We ran HSE06 hybrid DFT on Al1 As2 Ga5 N4 (P3m1) and found that its density of states N(E) averaged over approximately EF ± 0.4 eV is 0.073 states/eV per atom.
When Li1 Se8 (C2/m) is calculated with PBEsol+D3(BJ)+SOC, the density of states N(E) averaged over approximately EF ± 0.4 eV is 0.285 states/eV per atom.
When B4 Co3 Cu1 Pr2 (C222) is calculated with PBEsol+SOC, the density of states N(E) averaged over approximately EF ± 0.4 eV is 1.507 states/eV per atom, the maximum local spin moment is 1.800 Bohr magnetons and the largest single-atom μ_orb (magnitude) is 1.573 Bohr magnetons.
We ran HSE06 hybrid DFT on Al3 Cu2 (P-3m1) and found that its density of states N(E) averaged over approximately EF ± 0.4 eV is 0.205 states/eV per atom and its highest Γ-point phonon frequency of the simulation cell is 351.8 cm^-1.
When Se1 Te3 V8 (I4mm) is calculated with HSEsol, the density of states N(E) averaged over approximately EF ± 0.4 eV is 0.568 states/eV per atom.
We ran rMS-RPBEl on Mo1 Nb8 W1 (P-1) and found that its density of states N(E) averaged over approximately EF ± 0.4 eV is 1.110 states/eV per atom.
When barium silicide (P63/mmc) is calculated with r2SCAN+SOC, the density of states N(E) averaged over approximately EF ± 0.4 eV is 0.269 states/eV per atom.
We ran SCAN+rVV10 on HfGeSe4 (I41/a) (+2.4% uniaxial strain along [100]) and found that its density of states N(E) averaged over approximately EF ± 0.4 eV is 0.260 states/eV per atom.
We ran r2SCAN-L on Ga1 La1 Pd1 (Imm2) and found that its density of states N(E) averaged over approximately EF ± 0.4 eV is 0.661 states/eV per atom.
When LaPtGa3 (Fmm2) is calculated with HISS, the density of states N(E) averaged over approximately EF ± 0.4 eV is 0.353 states/eV per atom.
We ran HSE06 hybrid DFT on Pt4 Ru2 Sc3 Zr3 (I4/mmm) and found that its density of states N(E) averaged over approximately EF ± 0.4 eV is 0.467 states/eV per atom and its highest Γ-point phonon frequency of the simulation cell is 285.9 cm^-1.
We ran r2SCAN+rVV10+SOC on Lu2ZnIn (P4/mmm) and found that its density of states N(E) averaged over approximately EF ± 0.4 eV is 0.531 states/eV per atom.